Within PBEsol, a perovskite SrZrO3 supercell of 8 formula units with 1 Zr replaced by Mg and another 2 by Ta (lowest arrangement found, stress-free, space group P-1, pseudocubic axes a ≤ b ≤ c, single domain at 0 K and fixed strain) (remark: not checked against measurements) is found to have a b-axis relative permittivity between −1 and +1 MV/cm of 42.3, a field-induced polarization along b at 1 MV/cm of 3.66 μC/cm² and a b-axis energy storage density (ESD) at 1 MV/cm of 1.83 J/cm³.

Within LAK on r2SCAN geometries, a Ga atom (bonded to 5 O at 1.87 to 1.97 Å) in Ga2O3 in the amorphous state (defect-free, quenched sample 7) (remark: such values missed their lab check; a learned potential made the glass; the sign means little, as η is near 1) is found to have a gallium-71 quadrupolar coupling C_Q of 12.9 MHz.

An O atom (bonded to 4 In; 3.64 Å from the defect) at interstitial H (charge -1; as a hydroxyl; nearest metals In at 2.4 Å, In at 2.5 Å, In at 2.7 Å, In at 2.9 Å and In at 2.9 Å) in In2O3 in the amorphous state was studied in HSE06 on r2SCAN geometries (remark: such values missed their lab check; a learned potential made the glass; it may ionize in a larger cell; metals trap two of the electrons, and in HSE06 such forms are almost never as stable as charge +1; includes a lasting rearrangement of the glass), where its ¹⁷O quadrupole coupling C_Q (eQV_zz/h) equals 1.40 MHz.

Within rev-vdW-DF2, the reaction Ru(CH2CHCHCH2)(PhEt)* + O* → Ru(CH2CHCHCH2)* + cyclo[C(CH2CH3)(O)CHCHCHCHCH]* on Ru(0001) precovered with 5.0 O per nm² (1.59 nm² cell, PhEt: ethylbenzene) (remark: the barrier may be far too high, as the path may not begin at the reactant's lowest pose; the barrier may be too low, as DFT didn't follow the whole path; DFT didn't follow the whole path) is found to have a breaking Ru-C bond distance at the TS of 2.69 Å, a C-O bond length in the transition state (forming bond) of 1.48 Å, a magnitude of the TS imaginary frequency with the slab atoms held fixed of 66 cm-1, a net Bader charge of the adsorbate at the transition state of -0.52 e and an E_ZPE(TS) − E_ZPE(IS) of 0.08 eV.

Within HSE06 on r2SCAN geometries, an O atom (bonded to 3 In and 1 Zn; 2.87 Å from the defect) at an O vacancy (charge +2; the missing O was bonded to 3 In and 1 Zn; nearest metals In at 2.5 Å, In at 2.6 Å, Zn at 2.7 Å, In at 2.9 Å and In at 3.4 Å) in amorphous 3:1:1 indium-gallium-zinc oxide (remark: such values missed their lab check; a learned potential made the glass) is found to have a ¹⁷O quadrupole coupling C_Q (eQV_zz/h) of 1.49 MHz.

Within PBEsol on HSE06 geometries, a C-for-As substitution adjacent to an As vacancy in zinc blende gallium monoarsenide (charge +1, spin 1/2, about Cs symmetry, nucleus: Ga with 4 As at 2.45 to 2.48 Å, 4.0 Å from the atom with the most spin, mean of 2 alike) (remark: this charge is never the stable one) is found to have a net unpaired spin inside the atomic Voronoi polyhedron of 0.014 electrons.

A Ta-for-Al substitution in sapphire (aluminium oxide) (charge +1, spin 1/2, about C1 symmetry, nucleus: Al with 6 O at 1.84 to 1.98 Å, 3.29 Å from the atom with the most spin) was studied in PBEsol on HSE06 geometries (remark: the isotropic part lacks core polarization), where its ²⁷Al isotropic hyperfine coupling constant equals 27.7 MHz and its ²⁷Al dipolar hyperfine coupling b (A∥ = a_iso + 2b) equals 1.41 MHz.

The band of the O-H stretch of weakly hydrogen-bonded OH bonded to Si (the lower in wavenumber of 2 such; one mode per cell) at the reacting site before the step O-H* + Ru(EtCp)(dmpd) → O-Ru(EtCp)* + Hdmpd (dmpd = 2,4-dimethylpentadienyl) on alpha-cristobalite SiO2 (101) surface carrying 4.9 × 10¹⁴ single silanols/cm² (1.6 nm² cell) was studied in r2SCAN+rVV10 (remark: such values missed their lab check in r2SCAN+rVV10; rough for a hydrogen-bonded group), where its 0→1 transition wavenumber (Morse oscillator estimate) equals 3500 cm-1.

Within ωB97M-V/SMD//B3LYP-D4 with no outer waters and a literature proton hydration energy, the reaction [Hg(C5H7O2)(H2O)3]⁺ ⇌ [Hg(C5H7O2)(OH)] + 2 H2O + H⁺ in aqueous solution (ligand, in any protonation state: acetylacetonate) (remark: this method missed its lab check; the method's mean absolute error on like measurements is 4.1 log units) is found to have a −log Ka at 25 °C of -2.5 and a standard reaction free energy ΔG° at 25 °C of -14.0 kJ mol⁻¹.

germanium(II) telluride (R3m, #160) (polar rhombohedral structure, in compression along [10-10], other stresses relaxed) was studied in r2SCAN, where its dilatation ΔV/V0 at an applied compressive strain of 0.8% equals -0.4 %, its dilatation ΔV/V0 at an applied compressive strain of 2% equals -0.7 %, its dilatation ΔV/V0 at an applied compressive strain of 4% equals -0.9 %, its dilatation ΔV/V0 at an applied compressive strain of 6% equals -0.8 % and its dilatation ΔV/V0 at an applied compressive strain of 8% equals 0.0 %.

Within DD-r2SCAN, a N-for-C substitution adjacent to interstitial N in 4H-carborundum (P63mc, #186) (in its lowest form at each charge) (remark: not checked against measurements) is found to have a lowest eigenvalue of the elastic dipole tensor in charge state +1, with the Fermi level at the VBM (positive for lattice expansion) of 2.4 eV, an intermediate principal double-force moment of the defect (elastic dipole, positive = expansive), charge +1, Fermi level at the top of the valence band of 5.6 eV and a highest principal component of the elastic dipole tensor, P_max (charge state +1, Fermi level at the valence band maximum, positive for expansion of the host) of 27.9 eV.

An ordered monolayer of the sulfonic acid C18H38O3S (R-SO3H → RSO3* + ½ H2, R = octadecyl) on clean aluminum (111) surface (4.84 molecules per nm², 1 per cell) was studied in optB88-vdW on rev-vdW-DF2 geometries (remark: not checked against measurements; noisy by about 0.05 eV), where its Φ_bare equals 4.26 eV.

the vapor-phase conversion of RhCl3 and GeH3 into RhCl2 and GeH3Cl by an abstraction mechanism was studied in transition-state theory with Eckart tunneling on PBE0-D3(BJ)//ωB97X-D3(BJ) (remark: not checked against measurements; in ωB97M-V at 300 °C it's limited by collisions, so only an upper bound; a ground state's spin is unsure; needs a change of spin, so may be far slower; overstated, as the saddle lies below the reactants), where its log_10(k/cm³ molecule⁻¹ s⁻¹) for the S = 1/2 pathway at 100 °C and p → ∞ equals -9.5, its log_10(k/cm³ molecule⁻¹ s⁻¹) for the S = 1/2 pathway at 200 °C and p → ∞ equals -9.5, its log_10(k/cm³ molecule⁻¹ s⁻¹) for the S = 1/2 pathway at 300 °C and p → ∞ equals -9.4 and its log_10(k/cm³ molecule⁻¹ s⁻¹) for the S = 1/2 pathway at 400 °C and p → ∞ equals -9.4.

The reaction 1/2 O2(g) → O(surface) on 6.3 O per nm² adsorbed on Ge(100)-(2×1) with both atoms of every dimer singly capped by H (1.28 nm² cell) was studied in r2SCAN+rVV10 (remark: this method missed its lab check on metals; a rebuilt layer, which a real surface needn't reach), where its ΔEr averaged over coverage from 0 to this value equals -2.70 eV and its mean energy of reaction for raising the coverage from 3.1 per nm² to this value equals -2.74 eV.

Within r2SCAN+rVV10, a short-circuited metal-ferroelectric-metal capacitor with (001)-oriented Pca21 Hf0.5Zr0.5O2 and RuAl(110) electrodes (8 cation planes thick, ordered alloy, CsCl-type RuAl strained to fit the film, abrupt single-domain model, polarization counted from cubic fluorite, with 1/2 O removed for each outermost cation at its top interface) (remark: not checked against measurements; such voltages were far off in lab checks, mostly with the wrong sign) is found to have a (φn^top − φn^bottom)/e at zero displacement field of -0.19 V.

atomic hydrogen incorporated interstitially just below the (111)-oriented Pt surface (the most weakly bound atom of an adsorbed layer of 10.6 H atoms/nm² (5 per cell), with the others left on the surface, most stable site 2.15 to 4.3 Å deep) was studied in BEEF-vdW on rescaled rev-vdW-DF2 geometries (remark: the same calculation in rev-vdW-DF2 missed its lab check on pure metals), where its E_rel with respect to H_ads equals 0.82 eV.